First-principles data

AlGa<sub>7</sub>TeSe<sub>7</sub> (P3m1), +0.5% [1-100] uniaxial strain by HSE06+D3 => average transverse strain -0.067 %
Al<sub>3</sub>Ir<sub>2</sub>RuSc<sub>3</sub> (P-62m), -1.2% [0001] uniaxial strain by r2SCAN => average transverse strain 0.371 %